Computed values

Q: What does ωB97X-D3(BJ) give for the activated complex in the gas-phase abstraction reaction of SiHCl$_3$ with atomic chlorine that yields SiCl$_3$ and HCl (doublet reaction channel)?
A: The breaking Si–H bond length is 1.47 Å, the MBO(Si–H) for the breaking bond is 0.93, the d(Cl–H) of the forming bond is 2.82 Å and the Mayer bond order (MBO) of the Cl–H bond being formed is 0.00.

Task: estimate the PBEsol + harmonic transition-state theory on rescaled r2SCAN geometries and vibrations result for B migration by the interstitial mechanism in Al (Fm-3m) (remark: the same calculation in r2SCAN missed its lab check on diffusivities).
Answer: log10 of the diffusion coefficient in m²/s at 100 °C -17.5, log10 of the diffusion coefficient in m²/s at 400 °C -12.2, log10 of the diffusion coefficient in m²/s at 800 °C -9.7, diffusion E$_a$ (local Arrhenius slope, 400 °C) 0.88 eV and log₁₀ of the diffusivity prefactor in m²/s at 400 °C -5.6

Task: estimate the HSE06 on r2SCAN geometries result for As on Ge's site at the 90° Shockley partial in Ge (Fd$\bar{3}$m, no. 227) (Burgers vector 1/6⟨112⟩, line along ⟨110⟩, glide plane (111), core structure: glide set, with the double-period reconstruction, one defect per 16.1 Å of line) (remark: the same calculation in r2SCAN missed its lab check in Si; an electronic state is unsure).
Answer: dislocation binding energy for a Fermi level 0.04 eV above the valence band maximum, positive if attractive 0.23 eV and dislocation binding energy for a Fermi level 0.61 eV above the valence band maximum, positive if attractive 0.33 eV

Task: estimate the rev-vdW-DF2//r2SCAN+rVV10 result for the reaction F(g) → F(surface) on F-adsorbed InP(110) (θ = 4.1 F/nm², initially adsorbate-free surface) (A = 1.47 nm² per surface cell) (remark: r2SCAN+rVV10 missed its lab check on metals; a rebuilt layer, which a real surface needn't reach).
Answer: coverage-averaged reaction energy, 0 → this coverage -4.45 eV

Q: What does ωB97M-V//ωB97X-D3(BJ) give for the dissociative attachment process e + IrFCl₂ → F⁻ + IrCl₂ in the gas phase (remark: not checked against measurements)?
A: The thermochemical threshold at 0 K is -0.21 eV.

Q: What does scalar-relativistic r2SCAN give for an isolated neutral Si–As atom pair (most stable electronic state found, plus sign indicates excess positive charge on the As side)?
A: The dipole moment with the atoms 0.5 Å apart is -0.67 D, the dipole moment with the atoms 0.6 Å apart is -1.01 D, the dipole moment with the atoms 0.7 Å apart is 0.99 D, the dipole moment with the atoms 0.8 Å apart is 0.71 D, the dipole moment with the atoms 0.9 Å apart is 0.44 D and the dipole moment with the atoms 1 Å apart is 0.21 D.

Q: What does r2SCAN+rVV10 give for bis(cyclopentadienyl)ruthenium adsorbed on a full inhibitor layer of acetylacetone (enol) (bound by Hacac + NH2* → C5H7O2* + NH3; 3.4 per nm²) on a-Si$_3$N$_4$ with 4.3 NH$_2$/nm² and 4.3 NH/nm² (slab cell with a surface area of 1.16 nm²) (remark: one patch of a glass that a learned potential made; the slab has a lower form)?
A: The shortest H···H distance between the molecule and an inhibitor is 2.07 Å, the z-position of the precursor Ru relative to the top heavy atom of the undisturbed layer is 2.2 Å and the Q$_{Bader}$(adsorbate) is 0.01 e.

Task: estimate the ωB97M-V without VV10//ωB97X-D3(BJ) result for gaseous RuMeCl (name: chloro(methyl)ruthenium) (remark: not checked against measurements; a ground state's spin is unsure).
Answer: rotationally averaged electronic polarisability in the static limit 10.3 Å³

Q: What does DFT-r2SCAN give for an O atom (neighbours Zn at 1.94 Å (which has 4 O), Zn at 1.95 Å (4 O), Zn at 2.04 Å (4 O), In at 2.23 Å (3 O); 3.5 Å from the defect) at an O vacancy holding one H (charge -1; as H on metal; the missing O was bonded to 1 In, 1 Ga and 1 Zn; nearest metals In at 1.7 Å, Zn at 1.8 Å, Ga at 2.3 Å, In at 3.7 Å and In at 4.2 Å) in reduced-density amorphous InGaZnO$_4$ (ρ = 4.75 g cm⁻³) (remark: not checked against measurements; a learned potential made the glass; metals trap two of the electrons, and in HSE06 such forms are almost never as stable as charge +1; without the cell's charged background, about 0.2 eV higher per unit of positive charge; with the core hole its sign may differ)?
A: The initial-state contribution to the O 1s binding energy shift from the average over O atoms in the defect-free film is 0.02 eV and the O 1s binding energy shift without final-state effects, relative to the same atom in the absence of the defect is -0.74 eV.

Task: estimate the ωB97M(2)//PBE0-D3(BJ) result for the gas-phase reaction LaBr2 → LaBr + Br (remark: not checked against measurements; a ground state's spin is unsure).
Answer: bond-breaking enthalpy at 298 K 442.4 kJ/mol

Q: What does r2SCAN on r2SCAN+rVV10 geometries give for a C atom (in C8H13Pt; bonded to H and 2 C, and to 3 Mo of the surface; one of 2 alike) of the adsorbed product of the step Pt(MeCp)Me3 → Pt(MeCp)Me2* + Me* on clean (110) surface of molybdenum (adsorption density 0.89 nm⁻²) (remark: the product may have lower forms)?
A: The ground-state Bader charge of C is -0.43 e, the final-state partial charge on C from Bader analysis, including the charge of the core hole is -1.18 e, the ΔN$_{Bader}$ of the adsorbate (core-hole state minus ground state, overestimates charge transfer) is 0.84 and the spread of the C 1s initial-state shifts across like atoms (highest minus lowest) is 0.16 eV.

Task: estimate the ωB97M-V without VV10//ωB97X-D3(BJ) result for gaseous Se(CF3)2 (name: bis(trifluoromethyl)selenium).
Answer: net dipole moment 1.17 D